Simulation summary

- Rb3TeF (Pm-3m), +2% biaxial strain in the (001) plane: DFT-HSE06 min. optical phonon freq. at Γ (imag. as negative) 41.92 1/cm
- Sc2HfZn (P4/mmm, tetragonal): PET-MAD-S 1.6 (machine-learned potential) min. optical phonon freq. at Γ (imag. as negative) 101.2 1/cm
- WRh5Al4 (P4/mmm, tetragonal): DFT-PBEsol min. optical phonon freq. at Γ (imag. as negative) 70.71 1/cm
- In3GaP3As (Pm), -2.25% biaxial strain in the (001) plane: DFT-PBEsol min. optical phonon freq. at Γ (imag. as negative) 50.04 1/cm